PBEsol on HSE06 geometries gives a defect pair of substitutional arsenic on the nitrogen site and substitutional magnesium on the gallium site in wurtzite GaN (P6₃mc) (charge 0, spin 1/2, about C3v symmetry, nucleus: Ga with 4 N at 1.91 to 1.96 Å, 3.7 Å from the atom with the most spin, mean of 6 alike) (remark: the isotropic part lacks core polarization) an isotropic ⁶⁹Ga hyperfine coupling a of -8.78 MHz and an axial ⁶⁹Ga hyperfine coupling b (A∥ = a + 2b) of 0.29 MHz.